First-principles data

GGA-PBEsol predicts that TiAl (P-6m2, No. 187) has a volume of 16.3 Å³/atom.